Calculated properties

Formula & Space group & System & observed & Functional & Remark & Result \\
\hline
Ti$_{2}$Zr$_{2}$MoC$_{5}$ & #160 & (0001) in-plane biaxial strain of +3% & - & GGA-PBEsol & - & lattice constant a 3.240 Å; lattice constant c 37.82 Å; density 6.290 g/cm³; mean distance to the nearest neighbour 2.234 Å; shortest distance from Ti to its first shell of neighbours 2.214 Å; longest distance from Ti to its first shell of neighbours 2.235 Å \\
Ca3Ag3SbPAs & P-6 & - & - & GGA-PBEsol & - & lattice constant a 7.158 Å; lattice constant c 4.303 Å; density 5.840 g/cm³; mean distance to the nearest neighbour 2.790 Å \\
θ-Ni$_{2}$Si & #194 & - & a = 3.797, c = 4.898 Å (NiAs type), density = 7.88 g/cm³ (θ, hexagonal, X-ray) & DFT-LDA & - & lattice constant a 3.841 Å; lattice constant c 4.874 Å; density 7.757 g/cm³; mean distance to the nearest neighbour 2.291 Å \\
Sn2GeSi7 & Cm & -1% biaxial strain in the (010) plane & - & GGA-PBE & - & lattice constant a 20.75 Å; lattice constant b 4.064 Å; lattice constant c 5.680 Å; density 3.651 g/cm³; mean distance to the nearest neighbour 2.408 Å; shortest distance from Si to its first shell of neighbours 2.353 Å \\
Fe$_{4}$Co$_{3}$Pd & #229 & - & - & GGA-PBEsol & - & lattice constant a 5.722 Å; density 8.981 g/cm³; mean distance to the nearest neighbour 2.478 Å \\
ordered AlAs$_{0.25}$Sb$_{0.75}$ & #65 & - & - & r²SCAN & - & lattice constant a 6.958 Å; lattice constant b 13.92 Å; lattice constant c 3.454 Å; density 5.443 g/cm³; mean distance to the nearest neighbour 2.883 Å; shortest distance from Al to its first shell of neighbours 2.746 Å \\
MoIrGe$_{2}$ & #4 & (001) in-plane biaxial strain of -0.8% & - & r²SCAN & - & lattice constant a 4.893 Å; lattice constant b 4.802 Å; lattice constant c 5.166 Å; density 11.86 g/cm³; mean distance to the nearest neighbour 2.472 Å; shortest distance from Mo to its first shell of neighbours 2.499 Å \\
Pb$_{2}$HfSnO$_{6}$ & #25 & -0.8% uniaxial strain parallel to [100] & - & GGA-PBEsol & - & lattice constant a 4.064 Å; lattice constant b 8.157 Å; lattice constant c 4.167 Å; density 9.707 g/cm³; mean distance to the nearest neighbour 2.129 Å; shortest distance from Sn to its first shell of neighbours 2.017 Å \\
ordered GeS$_{0.5}$Se$_{0.5}$ & #123 & 2 GPa & - & DFT-LDA & - & lattice constant a 3.799 Å; lattice constant c 5.373 Å; density 5.489 g/cm³; mean distance to the nearest neighbour 2.686 Å; mean distance from the Ge site to its 6 nearest neighbours 2.686 Å \\
ordered Cd$_{0.5}$Zn$_{0.5}$O & #8 & (001) in-plane biaxial strain of -1% & - & GGA-PBEsol & - & lattice constant a 17.38 Å; lattice constant b 3.327 Å; lattice constant c 6.027 Å; density 6.308 g/cm³; mean distance to the nearest neighbour 2.022 Å; shortest distance from Zn to its first shell of neighbours 1.953 Å \\
TaMo2CrN4 & P3m1 & at 6 GPa & - & GGA-PBEsol & doubtful & lattice constant a 2.823 Å; lattice constant c 10.96 Å; density 10.56 g/cm³; mean distance to the nearest neighbour 2.112 Å; shortest distance from Mo to its first shell of neighbours 2.120 Å; longest distance from Mo to its first shell of neighbours 2.193 Å \\
Ba$_{2}$TiPbO$_{6}$ & #123 & 15 GPa & - & GGA-PBE & - & lattice constant a 4.065 Å; lattice constant c 8.077 Å; density 7.784 g/cm³; mean distance to the nearest neighbour 2.141 Å; shortest distance from O to its first shell of neighbours 1.884 Å; longest distance from O to its first shell of neighbours 2.033 Å \\
BiSbTe3 & R3m & - & - & PBE+D3(BJ) & - & lattice constant a 4.331 Å; lattice constant c 30.06 Å; density 7.280 g/cm³; mean distance to the nearest neighbour 3.063 Å; shortest distance from Bi to its first shell of neighbours 3.064 Å; longest distance from Bi to its first shell of neighbours 3.233 Å \\
PrGdS$_{3}$ & #63 & - & - & PBE+U & - & lattice constant a 3.952 Å; lattice constant b 12.94 Å; lattice constant c 9.687 Å \\
kalsilite (KAlSiO$_{4}$) & #173 & (0001) in-plane biaxial strain of -1% & unstrained KAlSiO4 (kalsilite, P63): a = 5.16, c = 8.69 Å; unstrained KAlSiO4 (kalsilite, hexagonal, P63): density = 2.61 g/cm³ (specific gravity of mineral) & GGA-PBEsol & - & lattice constant a 5.107 Å; lattice constant c 8.835 Å; density 2.632 g/cm³; mean distance to the nearest neighbour 1.828 Å; shortest distance from O to its first shell of neighbours 1.628 Å; longest distance from O to its first shell of neighbours 1.749 Å \\
Al3GaO6 & R3 & -1% biaxial strain in the (0001) plane & - & GGA-PBEsol & - & lattice constant a 4.784 Å; lattice constant c 13.20 Å; density 4.698 g/cm³; mean distance to the nearest neighbour 1.862 Å; shortest distance from O to its first shell of neighbours 1.857 Å; longest distance from O to its first shell of neighbours 2.084 Å \\